Simulation summary

near-interface Ge dangling bond (back bonds: 2 Ge, 1 O) in HfO$_{2}$ on Ge(001), 0.4 Å into the Ge from interface 2, the lower (001) face of Ge against HfO2, total charge 0, reaction: Ge-H + H2O → Ge-OH + H2
functional: HSE06
remark: one path at one site in one model; an end point may not be fully relaxed; may include a change elsewhere in the stack; the climb out of an intermediate well exceeds this barrier; more than one step, with one saddle converged; not checked against measurements
activation energy of the reverse reaction: 0.40 eV

otherwise H-terminated 4H-SiC(11-20), reaction AlCl3(g) → AlCl2* + Cl* (dissociative adsorption; AlCl2 goes to the C atom and Cl to the Si atom) at two bonded surface atoms (bare Si and bare C), A$_{cell}$ = 1.07 nm²
functional: rev-vdW-DF2//r²SCAN+rVV10
remark: r2SCAN+rVV10 missed its lab check on barriers; a higher saddle may lie on the way; the saddle covers only a later part of the step; the saddle covers only part of the step
reverse barrier height: 0.06 eV

silicon dangling bond with two O back-bonds and one Si back-bond near the SiO$_{2}$/Si(111) interface, 1.4 Å into the amorphous SiO2 from interface 1, total charge +1, reaction: Si-H + H in a bond of the channel → bare Si + H2
functional: HISS
remark: one path at one site in one model; the same calculation in HSE06 missed its lab check
activation energy of the reverse reaction: 1.23 eV

vacant O site near the boundary between Al$_{2}$O$_{3}$ and Al$_{0.25}$Ga$_{0.75}$N(0001), 2.7 Å into the amorphous Al2O3 from interface 1, the Ga face, (0001), of Al0.25Ga0.75N against Al2O3, total charge +2, reaction: H in the O vacancy + H on a nearby anion → the vacancy + H2
functional: HISS
remark: one path at one site in one model; the products have a lower arrangement; not checked against measurements
activation energy of the reverse reaction: 0.59 eV
reaction energy: 0.60 eV